Computed values

RaWF6 (space group R-3m), neutral F interstitial, 24-atom cell, from the pure elements
functional: r²SCAN+SOC
formation energy E_f: -3.82 eV

Cs2MgBr3Cl (space group Immm)
functional: MACE-MPA-0+D3(BJ) (machine-learned potential)
shear sound speed (polycrystalline): 1.485 km/s
Debye temperature ΘD from the average sound velocity: 151.2 K

Pb5Sn2Se7 (space group C2/m)
functional: PBEsol
volume: 27.8 Å^3/atom

Sr2LaTaO6 (space group P2_1/c), Sc_{La}, 1 in 4
functional: HSE06
remark: doubtful: it includes the strain energy of another functional's geometry
substitution energy: -0.68 eV